bare TiN(100) surface versus an amorphous SiO₂ surface with 4.1 OH per nm², initial uptake of tricarbonyl(trimethylenemethane)ruthenium after the inhibitor acetic acid (100 Pa; a full layer wherever it stays), precursor at 10 Pa; transition-state theory on optB88-vdW//r2SCAN+rVV10 (no better than guessing on published processes) (remark: r2SCAN+rVV10 missed its lab check on sticking probabilities; first steps on ideal surfaces, not a film's selectivity; one patch of a glass that a learned potential made; the limits are for a further step that takes 1 s or no time; the reference surface relaxed to a lower form; the slab has a lower form; this approach missed its lab check on selectivity; uptake on SiO2 may be too high; uptake on TiN(100) may be too low); lower end of the estimated range of log10 of the TiN(100) versus SiO₂ uptake-rate ratio at 150 °C -23.3; upper limit of the base-10 logarithm of the uptake rate on TiN(100) relative to SiO₂ at 150 °C -21.7